Relaxed structures from a DFT study of an O vacancy near the interface of amorphous La2O3 on amorphous SiO2

They can include metastable forms and reference structures, such as a clean host or a free molecule. Learned potentials proposed many of the starting structures, and made any amorphous part.

A periodic cell (La36O123Si35), relaxed in r2SCAN:
194
Lattice="11 0 0 0 11 0 0 0 26.0342" pbc="T T T"
O 5.506 8.115 0.143
Si 1.349 3.604 0.153
O 1.002 8.178 0.195
La 1.209 0.513 0.376
La 8.728 2.536 0.55
O 7.347 10.422 0.525
Si 8.869 9.91 0.595
O 9.854 0.183 0.847
La 10.529 6.397 0.767
O 0.088 2.93 0.922
O 2.744 3.168 0.922
O 3.045 10.178 0.965
La 3.113 7.593 1.352
O 6.281 3.57 1.547
O 9.018 8.929 1.91
O 5.317 0.344 2.049
O 1.343 6.628 2.591
La 6.554 9.295 2.63
La 6.763 5.626 2.72
O 9.35 5.667 2.746
O 1.112 0.406 2.838
O 8.63 2.113 2.844
O 4.4 6.025 2.91
La 2.815 4.384 3.202
O 4.172 8.825 3.209
La 3.304 10.975 3.269
La 9.9 0.013 3.38
La 6.357 1.946 3.431
O 3.724 2.393 4.15
La 10.801 7.247 4.24
O 6.663 7.54 4.239
La 9.599 3.882 4.325
O 7.538 10.534 4.288
O 6.97 4.253 4.445
O 0.999 4.051 4.661
La 4.182 7.374 5.008
O 10.366 1.653 5.059
O 10.125 9.293 5.177
La 1.623 1.881 5.488
O 3.626 5.14 5.58
O 2.717 10.742 5.721
O 6.49 1.811 5.756
O 9.938 5.771 5.819
O 1.678 7.498 5.781
La 7.71 8.643 6.068
La 5.394 3.736 6.25
La 8.533 1.029 6.431
La 1.483 5.309 6.779
O 5.369 8.248 6.918
La 1.146 9.569 6.872
O 1.642 2.904 7.555
O 8.824 3.074 7.603
O 7.419 10.435 7.678
La 4.913 10.438 7.825
O 10.591 0.25 7.9
La 8.802 5.625 7.961
O 8.784 7.929 8.047
O 6.267 4.935 8.116
O 5.045 2 8.297
O 2.748 9.619 8.508
O 10.977 5.264 8.634
O 2.944 5.457 8.806
La 10.691 2.623 9.044
La 4.862 6.85 9.071
La 7.076 2.856 9.278
La 3.233 2.985 9.318
La 9.303 9.859 9.287
O 5.194 9.201 9.809
O 8.942 1.375 10.116
O 8.499 4.542 10.175
La 1.184 6.016 10.477
O 0.196 8.693 10.635
O 2.543 1.174 10.733
O 1.173 3.635 10.662
La 2.65 9.745 10.8
O 3.2 7.272 11.123
O 6.113 6.629 11.158
O 4.176 3.778 11.49
O 8.473 9.842 11.52
O 6.527 2.357 11.589
La 6.329 8.898 11.769
La 8.028 5.356 12.171
La 8.558 1.169 12.314
Si 5.379 3.147 12.402
O 4.694 10.503 12.43
La 2.003 2.53 12.485
O 10.626 6.223 12.637
La 4.256 6.094 12.787
La 10.286 8.752 12.752
O 0.057 1.441 13.091
O 1.924 5.027 13.127
O 1.561 9.723 13.107
O 5.985 4.417 13.19
O 8.859 3.38 13.302
O 4.577 2.06 13.364
O 8.175 7.591 13.416
Si 4.693 0.453 13.706
Si 0.571 5.6 13.805
O 5.668 7.691 13.942
O 9.52 10.694 14.092
Si 10.633 0.774 14.522
O 3.33 0.224 14.558
O 6.092 0.272 14.557
Si 2.071 10.186 14.553
O 10.787 4.495 14.713
Si 7.121 7.726 14.651
Si 9.49 3.496 14.776
O 0.98 6.843 14.837
O 0.883 0.045 15.296
O 9.981 2.048 15.349
O 3.524 6.271 15.392
O 2.572 8.856 15.362
O 7.351 9.13 15.447
Si 2.254 7.32 15.713
O 8.326 4.095 15.752
O 7.41 6.565 15.752
Si 6.678 10.517 15.889
O 5.675 4.693 16.184
Si 7.258 5.111 16.421
Si 4.243 5.323 16.572
O 7.751 0.453 16.658
O 3.137 4.184 16.907
O 5.425 10.247 16.88
O 2.084 7.258 17.322
O 0.966 2.776 17.694
O 4.474 6.325 17.821
Si 8.243 1.14 18.036
O 7.6 5.142 18.017
O 9.854 1.291 18.107
Si 2.376 3.432 18.13
O 7.541 2.583 18.253
Si 3.334 7.352 18.371
Si 5.179 9.826 18.418
O 3.918 8.833 18.48
O 3.399 2.302 18.655
Si 10.745 2.489 18.737
O 9.774 3.785 18.908
Si 8.149 3.926 18.948
O 6.524 9.094 18.999
O 4.818 0.146 19.282
O 7.819 0.285 19.323
O 1.919 4.481 19.284
Si 3.748 1.223 19.812
O 2.868 6.844 19.8
Si 7.618 9.834 19.956
O 9.078 9.146 20.145
O 0.364 2.096 20.191
O 2.404 0.44 20.262
O 7.668 4.087 20.48
Si 2.476 5.427 20.461
O 3.77 4.679 21.039
Si 1.077 0.928 21.073
O 4.376 2.063 21.052
O 0.364 8.147 21.084
O 0.005 10.735 21.196
Si 10.257 9.311 21.268
O 6.904 9.984 21.381
O 1.445 5.832 21.648
Si 4.357 3.451 21.887
Si 7.392 3.695 22.034
Si 1.344 7.391 22.127
O 2.861 8.015 22.12
O 7.803 2.191 22.393
O 5.813 3.897 22.36
O 1.621 1.488 22.491
O 9.559 9.148 22.705
Si 6.408 9.909 22.881
O 8.135 4.742 23.014
O 4.821 9.563 23.002
O 3.469 3.257 23.235
Si 3.894 8.27 23.319
O 0.827 7.609 23.645
O 6.518 0.3 23.664
O 4.885 7.058 23.692
O 7.206 8.753 23.695
Si 2.453 2.066 23.759
Si 7.754 1.478 23.936
Si 8.787 8.473 23.929
O 9.014 6.884 24.087
Si 8.22 5.503 24.427
O 0.952 10.223 24.51
O 3.368 1.145 24.716
O 1.355 2.76 24.742
O 3.04 8.59 24.668
Si 1.356 8.722 24.758
O 6.799 2.46 24.929
O 6.749 5.874 25.062
Si 5.402 6.795 25.235
O 9.316 9.038 25.331
O 9.017 4.776 25.61
La 4.919 3.549 25.775
La 4.952 10.623 25.804
O 1.26 5.183 26.029
O 4.35 5.815 25.965

A periodic cell (La36O123Si35, charge +2), relaxed in r2SCAN:
194
Lattice="11 0 0 0 11 0 0 0 26.0342" pbc="T T T"
Si 1.454 3.869 0.054
O 4.605 5.783 0.092
O 5.727 8.124 0.255
O 0.914 8.166 0.29
La 1.319 0.795 0.392
O 7.344 10.863 0.533
O 9.856 0.679 0.589
La 8.736 3.022 0.827
O 2.803 3.281 0.81
La 10.48 6.286 0.808
O 0.171 3.445 0.954
O 3.022 10.347 1.058
La 2.882 7.211 1.348
O 6.076 3.334 1.571
O 8.839 5.04 2.23
La 7.271 9.102 2.436
O 5.386 10.669 2.442
O 1.036 6.166 2.551
La 6.47 5.409 2.723
O 9.58 8.596 2.704
O 1.246 0.828 2.833
O 8.556 2.045 2.92
O 4.14 5.866 2.946
La 10.05 0.066 3.235
La 2.709 4.027 3.217
La 6.304 1.65 3.423
O 2.716 8.389 3.417
La 3.173 10.662 3.391
O 6.46 7.558 3.976
O 3.804 2.254 4.204
La 0.235 7.646 4.167
La 9.613 3.98 4.261
O 7.915 10.353 4.417
O 6.863 4.059 4.511
O 0.998 3.84 4.78
O 10.235 1.714 5.013
La 4.078 7.248 4.956
O 0.313 9.879 5.056
La 1.433 1.658 5.563
O 9.951 5.897 5.638
O 3.602 5.074 5.655
O 6.233 1.381 5.817
La 7.569 8.496 6.013
O 1.81 7.471 6.123
O 3.054 10.742 6.073
La 5.294 3.57 6.191
La 8.522 1.002 6.35
La 1.431 5.209 6.743
O 5.447 8.179 6.797
La 1.37 9.53 7.034
La 5.079 10.78 7.386
O 1.605 2.813 7.589
O 8.75 3.086 7.555
O 7.449 10.363 7.621
La 8.813 5.64 7.842
O 10.663 0.242 7.855
O 8.905 7.951 7.901
O 6.176 4.951 8.055
O 5.024 2.019 8.291
O 10.921 5.203 8.599
O 3.431 9.187 8.743
O 2.896 5.405 8.861
La 4.764 6.789 8.913
La 10.643 2.631 9.031
La 9.311 9.873 9.212
La 3.178 2.952 9.342
La 7.05 2.953 9.255
O 4.654 9.387 9.565
O 8.899 1.38 10.08
O 8.453 4.628 10.13
La 1.152 5.981 10.472
O 0.225 8.84 10.593
O 1.123 3.631 10.67
O 2.45 1.137 10.758
O 6.047 6.734 11.041
La 2.533 9.781 11.004
O 3.107 7.308 11.191
O 8.367 9.809 11.445
O 4.096 3.775 11.503
O 6.482 2.391 11.553
La 6.282 8.848 11.786
La 7.989 5.364 12.149
La 8.499 1.178 12.273
Si 5.33 3.158 12.385
O 4.673 10.485 12.427
La 1.94 2.56 12.521
O 10.585 6.277 12.646
La 10.203 8.775 12.727
La 4.163 6.095 12.797
O 0.009 1.432 13.062
O 5.938 4.451 13.138
O 1.865 5.051 13.116
O 1.484 9.688 13.175
O 4.553 2.052 13.347
O 8.807 3.39 13.263
O 8.087 7.625 13.356
Si 4.665 0.449 13.708
Si 0.521 5.633 13.817
O 5.623 7.715 13.898
O 9.474 10.688 14.048
O 3.282 0.218 14.53
Si 10.574 0.779 14.5
O 6.061 0.273 14.557
Si 7.069 7.731 14.637
Si 2.013 10.194 14.61
Si 9.43 3.505 14.747
O 10.733 4.497 14.676
O 0.943 6.841 14.877
O 0.823 0.082 15.301
O 9.909 2.05 15.31
O 3.495 6.31 15.404
O 2.506 8.879 15.431
O 7.315 9.129 15.423
O 8.276 4.107 15.724
O 7.376 6.562 15.717
Si 2.21 7.331 15.763
Si 6.662 10.52 15.891
O 5.636 4.719 16.179
Si 7.22 5.116 16.421
Si 4.222 5.373 16.593
O 7.771 0.419 16.651
O 5.413 10.256 16.88
O 3.105 4.261 16.955
O 2.068 7.255 17.374
O 0.967 2.868 17.747
O 4.485 6.384 17.827
Si 8.265 1.134 18.017
O 7.562 5.127 18.021
O 9.875 1.317 18.095
O 7.542 2.57 18.194
Si 2.395 3.479 18.186
Si 3.334 7.384 18.406
Si 5.172 9.847 18.424
O 3.895 8.876 18.494
O 3.42 2.307 18.606
Si 10.741 2.521 18.757
O 9.749 3.802 18.921
Si 8.125 3.897 18.934
O 6.519 9.117 19.004
O 4.839 0.175 19.284
O 7.848 0.304 19.328
O 2.038 4.463 19.43
Si 3.77 1.263 19.787
O 2.913 6.883 19.855
Si 7.598 9.864 19.971
O 0.351 2.126 20.215
O 9.048 9.161 20.196
O 2.43 0.501 20.275
O 7.648 3.932 20.486
Si 2.581 5.474 20.562
O 4.407 2.13 21.006
Si 1.094 0.965 21.075
O 3.933 4.797 21.14
O 0.348 8.148 21.165
O 0.048 10.748 21.166
Si 10.264 9.347 21.276
O 6.816 10.067 21.369
O 1.534 5.875 21.745
Si 4.444 3.473 21.895
Si 7.511 3.707 22.082
Si 1.355 7.433 22.218
O 2.877 8.054 22.237
O 1.619 1.51 22.518
O 5.924 3.715 22.474
O 8.134 2.297 22.646
O 9.548 9.318 22.716
O 8.153 4.981 22.845
Si 6.317 10.023 22.869
O 4.761 9.641 23.126
O 3.51 3.282 23.218
Si 3.877 8.312 23.457
O 6.427 0.472 23.589
O 0.818 7.718 23.72
O 7.166 8.919 23.695
Si 2.46 2.13 23.757
O 4.902 7.13 23.851
Si 8.756 8.685 23.942
Si 7.678 1.483 24.021
O 9.023 7.119 24.176
Si 8.327 5.646 24.304
O 1.367 2.906 24.711
O 0.959 10.299 24.695
O 3.362 1.238 24.768
O 3.028 8.619 24.824
Si 1.322 8.779 24.895
O 7.051 2.577 25.032
O 6.878 5.897 25.04
O 9.242 4.826 25.305
Si 5.554 6.821 25.332
O 9.159 9.468 25.294
La 4.939 3.522 25.646
Si 8.708 0.003 25.692
O 1.533 5.446 25.87
La 4.901 10.481 25.994

A periodic cell (La36O123Si35, charge +2), relaxed in r2SCAN:
194
Lattice="11 0 0 0 11 0 0 0 26.0342" pbc="T T T"
Si 1.235 3.619 0.07
O 5.436 8.107 0.208
O 0.959 8.191 0.15
La 1.131 0.506 0.393
Si 8.787 10.047 0.544
O 7.264 10.553 0.456
La 8.61 2.592 0.64
O 9.732 0.344 0.839
O 10.966 2.915 0.788
La 10.48 6.409 0.787
O 2.604 3.234 0.923
O 2.986 10.166 0.981
La 3.034 7.596 1.405
O 6.258 3.546 1.485
O 8.939 8.985 1.776
O 5.239 0.335 2.088
O 1.242 6.585 2.54
La 6.501 9.3 2.626
O 9.267 5.627 2.727
O 1.026 0.366 2.768
O 8.56 2.197 2.836
La 6.725 5.637 2.777
O 4.336 5.989 2.852
O 4.114 8.817 3.239
La 2.74 4.374 3.308
La 3.211 10.969 3.316
La 9.83 0.025 3.396
La 6.293 1.91 3.511
O 3.642 2.353 4.158
O 6.625 7.555 4.223
O 7.486 10.583 4.226
La 10.784 7.233 4.294
La 9.509 3.911 4.423
O 6.892 4.248 4.469
O 0.921 4.082 4.748
O 10.292 1.666 5.038
La 4.175 7.376 5.044
O 10.055 9.28 5.134
La 1.525 1.877 5.594
O 3.612 5.129 5.58
O 2.583 10.748 5.7
O 6.472 1.813 5.795
O 9.815 5.828 5.839
O 1.663 7.483 5.778
La 7.711 8.648 6.091
La 5.374 3.738 6.332
La 8.542 1.055 6.511
La 1.49 5.317 6.854
O 5.364 8.256 6.914
La 1.131 9.543 6.943
O 1.605 2.926 7.622
O 8.819 3.119 7.602
O 7.418 10.427 7.688
O 10.595 0.254 7.857
La 4.945 10.442 7.88
La 8.78 5.66 8.027
O 8.801 7.965 8.056
O 6.28 4.948 8.153
O 5.046 2.02 8.328
O 2.762 9.656 8.526
O 10.975 5.295 8.678
O 2.954 5.453 8.82
La 10.654 2.72 9.137
La 4.868 6.851 9.116
La 7.071 2.862 9.331
La 9.331 9.873 9.317
La 3.221 2.969 9.379
O 5.217 9.197 9.823
O 8.926 1.369 10.116
O 8.556 4.501 10.211
La 1.209 6.045 10.53
O 0.228 8.696 10.645
O 1.179 3.655 10.715
O 2.557 1.182 10.799
La 2.674 9.759 10.841
O 3.237 7.271 11.123
O 6.152 6.619 11.172
O 4.199 3.776 11.521
O 8.506 9.843 11.536
O 6.543 2.347 11.627
La 6.363 8.895 11.787
La 8.059 5.347 12.207
La 8.567 1.148 12.344
Si 5.396 3.142 12.439
O 4.732 10.512 12.422
La 2.011 2.543 12.546
O 10.651 6.228 12.683
La 4.289 6.095 12.805
La 10.315 8.75 12.778
O 0.083 1.389 13.09
O 1.964 5.055 13.136
O 1.619 9.655 13.149
O 6.014 4.414 13.216
O 8.906 3.358 13.308
O 4.588 2.057 13.401
O 8.193 7.605 13.412
Si 4.732 0.445 13.713
Si 0.608 5.596 13.836
O 5.689 7.705 13.956
O 9.542 10.666 14.128
O 6.168 0.277 14.523
Si 10.673 0.736 14.534
O 3.394 0.166 14.586
Si 2.124 10.141 14.591
O 10.854 4.445 14.711
Si 7.146 7.731 14.653
Si 9.549 3.46 14.776
O 1.004 6.806 14.905
O 0.932 0.022 15.305
O 10.033 2.016 15.361
O 3.561 6.228 15.405
O 2.594 8.82 15.439
O 7.379 9.119 15.478
O 7.444 6.534 15.716
O 8.387 4.058 15.761
Si 2.291 7.275 15.761
Si 6.701 10.518 15.875
O 5.726 4.631 16.155
Si 7.299 5.082 16.375
Si 4.308 5.28 16.56
O 7.738 0.434 16.73
O 5.384 10.272 16.795
O 3.201 4.162 16.961
O 2.163 7.163 17.379
O 0.998 2.847 17.784
O 4.599 6.282 17.797
O 7.646 5.127 17.977
Si 8.262 1.105 18.099
O 9.872 1.294 18.124
Si 2.484 3.353 18.162
Si 5.239 9.772 18.316
O 7.56 2.55 18.361
Si 3.45 7.278 18.372
O 3.433 2.088 18.49
O 3.997 8.771 18.46
O 6.655 9.062 18.737
Si 10.778 2.463 18.783
Si 8.198 3.935 18.906
O 9.808 3.763 18.992
O 4.901 0.033 19.289
O 7.881 0.236 19.411
O 2.269 4.27 19.494
Si 3.763 1.084 19.706
O 3.081 6.752 19.829
Si 7.686 9.693 19.82
O 9.163 9.046 20.015
O 2.428 0.33 20.214
O 0.376 1.995 20.224
O 7.688 4.221 20.447
Si 2.764 5.366 20.562
O 4.348 2.016 20.918
O 0.382 7.985 21.047
Si 1.117 0.808 21.057
O 4.135 4.726 21.207
Si 10.291 9.174 21.191
O 6.861 9.56 21.203
O 0.065 10.594 21.198
O 1.691 5.774 21.714
Si 4.416 3.295 21.86
Si 7.611 3.955 21.994
Si 1.421 7.343 22.113
O 2.886 8.082 22.077
O 6.029 3.29 22.406
O 1.691 1.379 22.466
O 9.484 9.007 22.579
Si 6.342 9.978 22.632
O 8.256 2.603 22.659
O 6.485 0.583 22.82
O 7.853 5.206 22.93
O 4.775 9.71 22.928
O 3.553 3.133 23.203
Si 6.886 2.014 23.346
Si 3.896 8.379 23.28
O 0.861 7.61 23.608
O 4.951 7.219 23.674
Si 2.462 1.991 23.752
O 7.168 9.188 23.766
Si 8.71 8.685 23.933
O 8.76 7.125 24.37
Si 8.05 5.674 24.495
O 0.953 10.248 24.476
O 3.045 8.661 24.635
O 1.363 2.751 24.671
Si 1.349 8.742 24.725
O 3.375 1.134 24.76
O 6.627 2.281 24.87
O 6.567 5.833 25.16
Si 5.266 6.84 25.25
O 9.346 9.432 25.181
O 8.902 4.767 25.476
O 4.124 5.877 25.845
La 4.726 3.622 25.944
O 1.101 5.18 25.888
La 4.863 10.595 25.873

A periodic cell (La36O123Si35, charge +1, net moment 1 μB), relaxed in r2SCAN:
194
Lattice="11 0 0 0 11 0 0 0 26.0342" pbc="T T T"
Si 1.376 3.617 0.133
O 5.486 8.083 0.145
O 0.97 8.156 0.194
La 1.178 0.509 0.376
O 7.284 10.477 0.44
Si 8.81 9.986 0.549
La 8.735 2.621 0.678
O 9.772 0.288 0.782
La 10.56 6.336 0.791
O 0.102 2.993 0.926
O 2.767 3.178 0.909
O 3.007 10.153 0.956
La 3.095 7.543 1.359
O 6.339 3.533 1.495
O 8.964 9.013 1.861
O 5.274 0.327 2.061
O 1.319 6.566 2.576
La 6.528 9.298 2.616
La 6.749 5.622 2.746
O 9.32 5.606 2.748
O 1.064 0.368 2.771
O 8.613 2.143 2.884
O 4.374 5.991 2.895
O 4.136 8.798 3.197
La 2.783 4.36 3.257
La 3.251 10.951 3.279
La 9.87 0 3.386
La 6.322 1.913 3.474
O 3.692 2.354 4.157
O 6.648 7.545 4.216
La 10.804 7.225 4.269
O 7.507 10.556 4.253
La 9.555 3.885 4.423
O 6.921 4.246 4.453
O 0.964 4.056 4.718
La 4.177 7.366 5.014
O 10.352 1.634 5.058
O 10.093 9.274 5.146
La 1.59 1.872 5.553
O 3.618 5.125 5.579
O 2.643 10.726 5.69
O 6.492 1.812 5.774
O 9.887 5.804 5.838
O 1.672 7.484 5.777
La 7.706 8.644 6.072
La 5.385 3.733 6.291
La 8.547 1.035 6.47
La 1.492 5.309 6.822
O 5.366 8.251 6.905
La 1.134 9.55 6.905
O 1.626 2.913 7.597
O 8.833 3.104 7.58
O 7.417 10.43 7.676
La 4.931 10.437 7.848
O 10.591 0.245 7.879
La 8.793 5.649 8.002
O 8.789 7.95 8.046
O 6.278 4.941 8.132
O 5.043 2.011 8.304
O 2.751 9.652 8.512
O 10.979 5.281 8.659
O 2.951 5.455 8.814
La 10.672 2.679 9.093
La 4.865 6.849 9.096
La 7.077 2.858 9.292
La 9.314 9.866 9.302
La 3.229 2.976 9.355
O 5.203 9.2 9.809
O 8.928 1.377 10.106
O 8.53 4.517 10.188
La 1.196 6.032 10.508
O 0.204 8.7 10.636
O 1.173 3.647 10.689
O 2.547 1.184 10.77
La 2.654 9.759 10.818
O 3.215 7.278 11.124
O 6.13 6.63 11.16
O 4.177 3.793 11.507
O 8.482 9.852 11.526
O 6.527 2.369 11.593
La 6.339 8.904 11.777
La 8.038 5.36 12.183
La 8.555 1.171 12.324
Si 5.383 3.158 12.413
O 4.704 10.514 12.421
La 2.002 2.544 12.522
O 10.626 6.233 12.648
La 4.264 6.103 12.803
La 10.291 8.761 12.764
O 0.055 1.439 13.088
O 1.929 5.048 13.132
O 1.571 9.718 13.115
O 5.995 4.427 13.198
O 8.868 3.381 13.3
O 4.582 2.069 13.372
O 8.175 7.608 13.409
Si 4.703 0.46 13.702
Si 0.573 5.611 13.816
O 5.67 7.708 13.943
O 9.52 10.697 14.101
O 6.113 0.28 14.54
Si 10.637 0.775 14.525
O 3.343 0.223 14.556
Si 7.124 7.739 14.649
Si 2.082 10.188 14.56
O 10.797 4.493 14.713
Si 9.498 3.496 14.775
O 0.977 6.85 14.851
O 0.892 0.054 15.294
O 9.987 2.049 15.353
O 3.526 6.278 15.397
O 2.574 8.862 15.378
O 7.354 9.136 15.457
O 8.329 4.091 15.747
O 7.419 6.565 15.732
Si 2.255 7.325 15.723
Si 6.674 10.524 15.883
O 5.678 4.697 16.178
Si 7.261 5.115 16.403
Si 4.246 5.325 16.57
O 7.734 0.451 16.685
O 5.393 10.261 16.842
O 3.14 4.184 16.903
O 2.088 7.254 17.333
O 0.973 2.775 17.703
O 4.48 6.317 17.826
O 7.614 5.157 17.997
Si 8.238 1.145 18.053
O 9.85 1.294 18.114
Si 2.39 3.425 18.125
O 7.542 2.591 18.269
Si 3.342 7.347 18.374
Si 5.179 9.827 18.38
O 3.928 8.828 18.48
O 3.417 2.288 18.634
Si 10.751 2.486 18.74
O 9.784 3.788 18.915
Si 8.163 3.945 18.924
O 6.552 9.104 18.91
O 4.836 0.136 19.272
O 1.958 4.458 19.304
O 7.823 0.301 19.358
Si 3.762 1.214 19.791
O 2.882 6.84 19.808
Si 7.623 9.813 19.906
O 9.088 9.14 20.101
O 0.364 2.086 20.197
O 2.418 0.436 20.251
O 7.669 4.141 20.457
Si 2.504 5.422 20.468
O 4.387 2.06 21.035
Si 1.089 0.913 21.061
O 3.813 4.697 21.058
O 0.349 8.116 21.073
Si 10.258 9.296 21.232
O 0.022 10.714 21.184
O 6.868 9.88 21.324
O 1.462 5.815 21.653
Si 4.369 3.44 21.88
Si 7.418 3.77 22
Si 1.333 7.374 22.122
O 2.845 8.012 22.12
O 7.907 2.256 22.356
O 5.843 3.831 22.377
O 1.629 1.465 22.489
O 9.525 9.155 22.66
Si 6.38 9.846 22.822
O 8.144 4.806 22.991
O 4.798 9.552 23.011
O 3.481 3.242 23.228
Si 3.871 8.249 23.322
O 6.519 0.296 23.526
O 0.807 7.607 23.636
O 4.875 7.046 23.688
O 7.192 8.754 23.691
Si 7.597 1.507 23.777
Si 2.465 2.05 23.751
Si 8.784 8.504 23.915
O 9.022 6.925 24.139
Si 8.231 5.533 24.428
O 0.947 10.212 24.515
O 3.395 1.142 24.708
O 1.363 2.732 24.744
O 3.023 8.567 24.675
Si 1.335 8.705 24.762
O 6.939 2.432 24.917
O 6.753 5.867 25.052
Si 5.395 6.771 25.228
O 9.301 9.168 25.27
O 9.032 4.771 25.581
La 4.909 3.528 25.812
La 4.881 10.565 25.818
O 4.358 5.767 25.948
O 1.304 5.191 25.967

A periodic cell (La36O123Si35), relaxed in r2SCAN:
194
Lattice="11 0 0 0 11 0 0 0 26.0342" pbc="T T T"
O 5.479 8.141 0.114
O 0.971 8.242 0.107
Si 1.446 3.802 0.194
La 1.106 0.636 0.319
O 1.336 5.386 0.295
O 7.199 10.599 0.433
O 9.653 0.616 0.645
O 0.228 3.015 0.922
La 8.825 3.11 0.947
O 2.847 3.291 0.916
O 2.917 10.226 0.9
La 10.412 6.696 0.985
La 3.011 7.492 1.299
O 6.28 3.618 1.588
O 5.209 0.29 2.055
O 9.112 5.062 2.516
O 9.423 8.369 2.525
La 6.547 9.252 2.519
O 0.96 0.329 2.667
O 1.243 6.772 2.708
O 4.249 5.988 2.836
La 6.661 5.619 2.854
O 8.542 2.108 3.01
O 4.131 8.809 3.096
La 2.642 4.419 3.245
La 3.172 10.928 3.209
La 9.78 10.879 3.219
La 6.281 1.86 3.452
O 3.542 2.393 4.146
O 7.462 10.52 4.135
O 6.484 7.564 4.222
La 10.674 7.398 4.347
La 9.415 3.863 4.541
O 6.782 4.19 4.522
O 0.816 4.16 4.811
O 10.355 1.559 4.976
La 4.084 7.435 4.961
O 9.981 9.415 5.417
La 1.529 1.881 5.495
O 3.596 5.17 5.543
O 2.599 10.714 5.612
O 9.288 6.059 5.711
O 6.421 1.717 5.779
O 1.621 7.543 5.902
La 7.68 8.465 6.072
La 8.557 0.886 6.321
La 5.289 3.656 6.266
La 1.566 5.334 6.839
O 5.309 8.19 6.912
La 1.124 9.628 6.937
O 8.86 3.041 7.468
O 1.656 2.896 7.571
O 7.43 10.387 7.651
La 4.963 10.424 7.817
O 10.575 0.304 7.921
La 8.726 5.604 8.014
O 6.242 4.837 8.131
O 8.525 7.857 8.225
O 5.023 1.915 8.33
O 2.774 9.791 8.523
O 10.972 5.329 8.589
O 2.981 5.422 8.81
La 10.653 2.611 9.005
La 4.91 6.809 9.053
La 7.085 2.748 9.204
La 3.221 2.926 9.348
La 9.258 9.839 9.266
O 5.21 9.166 9.807
O 8.915 1.324 10.09
O 8.535 4.405 10.171
La 1.194 6.009 10.471
O 1.16 3.619 10.649
O 0.2 8.659 10.598
O 2.573 1.166 10.812
La 2.704 9.747 10.803
O 6.152 6.586 11.148
O 3.224 7.253 11.103
O 6.516 2.338 11.54
O 4.165 3.774 11.496
O 8.481 9.829 11.51
La 6.357 8.858 11.758
La 8.04 5.308 12.136
La 8.556 1.163 12.295
Si 5.382 3.126 12.374
O 4.726 10.468 12.421
La 1.99 2.544 12.503
O 10.655 6.217 12.625
La 10.303 8.742 12.716
La 4.282 6.072 12.765
O 0.043 1.428 13.064
O 1.956 5.038 13.108
O 1.579 9.694 13.096
O 6.004 4.386 13.167
O 4.59 2.037 13.343
O 8.84 3.363 13.333
O 8.217 7.556 13.418
Si 4.713 0.433 13.686
Si 0.6 5.596 13.791
O 5.715 7.649 13.951
O 9.523 10.684 14.08
O 3.357 0.195 14.545
O 6.119 0.269 14.53
Si 10.64 0.76 14.501
Si 2.089 10.167 14.537
O 10.832 4.463 14.675
Si 7.169 7.709 14.655
Si 9.519 3.489 14.783
O 1.006 6.816 14.848
O 0.901 0.038 15.266
O 10.02 2.04 15.346
O 3.566 6.262 15.37
O 2.585 8.842 15.36
O 7.386 9.132 15.428
Si 2.288 7.301 15.704
O 8.41 4.122 15.803
O 7.478 6.587 15.799
Si 6.741 10.536 15.855
O 5.754 4.703 16.185
Si 7.328 5.13 16.464
O 7.838 0.499 16.563
Si 4.324 5.349 16.551
O 3.229 4.217 16.932
O 5.524 10.299 16.899
O 2.143 7.232 17.319
O 1.048 2.85 17.699
O 4.577 6.383 17.769
Si 8.323 1.175 17.946
O 9.933 1.329 18.07
Si 2.484 3.439 18.142
O 7.636 5.15 18.078
O 7.62 2.608 18.21
Si 3.414 7.37 18.336
O 3.951 8.87 18.422
Si 5.229 9.843 18.415
O 3.471 2.246 18.586
Si 10.817 2.527 18.712
O 9.85 3.825 18.878
Si 8.227 3.917 18.965
O 6.544 9.091 19.041
O 7.856 0.302 19.201
O 4.866 0.135 19.316
O 2.127 4.426 19.38
Si 3.82 1.247 19.807
O 3.006 6.849 19.778
Si 7.653 9.899 19.919
O 9.112 9.215 20.097
O 0.409 2.131 20.174
O 2.482 0.516 20.343
O 7.833 3.934 20.543
Si 2.661 5.454 20.498
O 4.484 2.141 20.985
O 0.361 8.159 21.027
Si 1.127 1.004 21.098
O 3.997 4.792 21.117
Si 10.299 9.369 21.211
O 0.089 10.774 21.178
O 6.959 10.216 21.334
O 1.571 5.875 21.63
Si 4.521 3.478 21.89
O 2.869 8.118 22.031
Si 7.608 3.691 22.135
Si 1.377 7.44 22.066
O 6.008 3.738 22.424
O 1.594 1.638 22.519
O 9.548 9.273 22.622
O 8.176 2.264 22.706
Si 6.331 10.123 22.783
O 4.768 9.714 22.853
O 8.245 4.903 22.988
O 3.599 3.289 23.207
Si 3.89 8.397 23.229
O 6.349 0.554 23.548
O 4.913 7.216 23.619
O 0.852 7.683 23.572
O 7.153 9.023 23.635
Si 2.462 2.237 23.765
Si 8.735 8.714 23.87
Si 7.646 1.476 24.078
O 8.943 7.148 24.099
Si 8.268 5.7 24.399
O 0.899 10.304 24.444
O 3.036 8.725 24.578
O 3.276 1.254 24.749
O 1.449 3.105 24.698
Si 1.34 8.811 24.691
O 6.748 5.945 24.976
O 7.068 2.572 25.109
Si 5.393 6.859 25.158
O 9.204 9.473 25.206
O 9.126 5.057 25.57
Si 8.572 10.916 25.7
La 4.96 3.604 25.829
O 4.333 5.839 25.815
La 4.768 10.616 25.807
